[r²SCAN + SOC] Fe2Si [Pnma]: orbital moment μL of Si for b-axis magnetisation = -0.002 μ_B, Si orbital moment for magnetization along the c axis = -0.001 μ_B
[r²SCAN] VIrPtZn [P4mm], 193Ir Mössbauer spectrum: Ir quadrupole splitting = 2.80 mm/s, electric field gradient Vzz at Ir = 18.1 ×10²¹ V/m², EFG asymmetry (Ir) = 0.00